boron solute at the Σ3[1-10](112) symmetrical tilt grain boundary in body-centered cubic tungsten, solute concentration at the boundary of 1 atom/0.74 nm² by RPBE (remark: the same calculation in r2SCAN missed its lab check) => solute trapping energy at the most stable trap site relative to an interstitial site in bulk W, negative if trapped -1.54 eV